Simulation summary

ZrO2(-111) (monoclinic, clean surface), Cl atom (bonded to Si) of intact adsorbed SiH2Cl2, surface coverage 0.75 nm⁻² / r2SCAN ΔSCF on r2SCAN+rVV10 geometries (remark: its lab check passed, but had no case like this; at best metastable, as a reacted form is lower) / core-level Cl 2p3/2 binding energy (from the vacuum level of the adsorbate-free surface, calibrated to one measured line): 203.35 eV
clean Si-Co-Si trilayer-terminated CoSi2(111), Cl atom (bonded to Si and Co of the surface) of reacted PCl3 (split into P (on Co and Si), 2 × Cl (on Si) and Cl (on Co and Si)), surface coverage 0.91 nm⁻² / r2SCAN ΔSCF on r2SCAN+rVV10 geometries (remark: its lab check passed, but had no case like this; other products may be lower) / core-level Cl 2p3/2 binding energy (from the Fermi level, calibrated to one measured line): 199.14 eV
hydroxylated alpha-phase Al2O3 (0001) with 15.3 × 10¹⁴ bridging OH groups per cm², Cl atom (bonded to W; accepting 2 H bonds from O; one of 3 alike) of intact adsorbed WOCl4, surface coverage 0.73 nm⁻² / HSE06 ΔSCF on r2SCAN+rVV10 geometries (remark: its lab check passed, but had no case like this; a bond of the surface opens; less sure, as electrons probably drifted into a level that the hole pulls down) / core-level Cl 2p3/2 binding energy (from the vacuum level of the adsorbate-free surface, calibrated to one measured line): 203.45 eV
pristine Ir(111), Cl atom (bonded to W, and to Ir of the surface; one of 4 alike) of intact adsorbed WCl6, surface coverage 0.98 nm⁻² / PBEsol ΔSCF on r2SCAN+rVV10 geometries (remark: its lab check passed, but had no case like this; at best metastable, as a reacted form is lower) / core-level Cl 2p3/2 binding energy (from the Fermi level, calibrated to one measured line): 198.30 eV
m-HfO2(001) between two TaN(001) contacts, added Cl atom (bonded to 1 Ta at 2.48 Å and 2 Hf at 2.52 to 2.56 Å; 2.2 Å into the monoclinic HfO2(001) from the electrode's outer plane) at Cl on O's site (2.2 Å into the monoclinic HfO2(001) from the electrode's outer plane) in a stack / r2SCAN ΔSCF (remark: atoms' shifts narrowly missed their lab check; one small model of the interface; the stack has a lower, rebuilt form; the oxide's binding energies are probably too high) / core-level Cl 2p3/2 binding energy (from the Fermi level, calibrated to one measured line): 200.95 eV
hydroxylated rutile SnO2(110), with 4.7 terminal OH and 4.7 bridging OH per nm², Cl atom (in Cl3Ti; bonded to Ti; accepting 2 H bonds from O) of the adsorbed product of the step O-H* + TiCl4 → O-TiCl3* + HCl, coverage 0.78 per nm² / HSE06 ΔSCF on r2SCAN+rVV10 geometries (remark: its lab check passed, but had no case like this; the product may have lower forms) / core-level Cl 2p3/2 binding energy (from the vacuum level of the adsorbate-free surface, calibrated to one measured line): 203.80 eV
(0001)-oriented β-Si3N4 with surface concentrations of 6.0 × 10¹⁴ NH2/cm² and 6.0 × 10¹⁴ NH/cm², Cl atom (in Cl3H5HfN3Ti; bonded to Ti; one of 2 alike) of the adsorbed product of the step Hf-N-H* + TiCl4 → Hf-N-TiCl3* + HCl (earlier: HfCl4 binds at N-H and loses Cl as HCl, then NH3 replaces the grafted group's Cl with NH2, releasing HCl (three times)), surface coverage 0.67 nm⁻² / r2SCAN ΔSCF on r2SCAN+rVV10 geometries (remark: its lab check passed, but had no case like this; the product may have lower forms) / core-level Cl 2p3/2 binding energy (from the vacuum level of the adsorbate-free surface, calibrated to one measured line): 201.73 eV
nitrided SiO2 on (001) silicon, added Cl atom (bonded to 1 Si at 2.06 Å; 0.5 Å into the amorphous SiO2 from the interface) at a Si dangling bond (backed by three Si) with added Cl (charge 0; 0.4 Å into the Si from the interface) in a stack / PBEsol ΔSCF on HSE06 geometries (remark: atoms' shifts narrowly missed their lab check; one small model of the interface) / core-level Cl 2p3/2 binding energy (from the valence band maximum of Si, calibrated to one measured line): 198.76 eV
clean (100) surface of MgO, Cl atom (in Cl3Si; bonded to Si, and to Mg of the surface; Cl-Si 2.19 Å, Cl-surface Mg 2.67 Å; one of 2 alike) of the adsorbed product of the step Si2Cl6 → SiCl3* + SiCl3* (SiCl3 = trichlorosilyl), surface coverage 0.71 nm⁻² / HSE06 ΔSCF on r2SCAN+rVV10 geometries (remark: its lab check passed, but had no case like this; the product may have lower forms) / core-level Cl 2p3/2 binding energy (from the vacuum level of the adsorbate-free surface, calibrated to one measured line): 203.17 eV
pristine Mo(110), Cl atom (in Cl2W; bonded to W, and to 3 Mo of the surface) of reacted WCl6 (split into Cl2W (on Mo) and 4 × Cl (on Mo)), surface coverage 0.89 nm⁻² / r2SCAN ΔSCF on r2SCAN+rVV10 geometries (remark: its lab check passed, but had no case like this; other products may be lower) / core-level Cl 2p3/2 binding energy (from the Fermi level, calibrated to one measured line): 199.84 eV
hydroxylated β-Ga2O3(010) surface with 5.8 terminal and 5.8 bridging OH groups per nm², Cl atom (in AlCl2; bonded to Al) of the adsorbed product of the step O-H* + AlCl3 → O-AlCl2* + HCl, surface coverage 0.73 nm⁻² / HSE06 ΔSCF on r2SCAN+rVV10 geometries (remark: its lab check passed, but had no case like this; the product may have lower forms) / core-level Cl 2p3/2 binding energy (from the vacuum level of the adsorbate-free surface, calibrated to one measured line): 203.35 eV
fluorinated wurtzite ZnO(10-10) with 11.9 F per nm², Cl atom (bonded to Mo) of intact adsorbed MoO2Cl2, surface coverage 0.75 nm⁻² / HSE06 ΔSCF on r2SCAN+rVV10 geometries (remark: its lab check passed, but had no case like this; the surface is metastable, as it has a lower form; partly dissociated, with a bond stretched by over 18%; at best metastable, as a reacted form is lower; a bond of the surface opens) / core-level Cl 2p3/2 binding energy (from the vacuum level of the adsorbate-free surface, calibrated to one measured line): 205.32 eV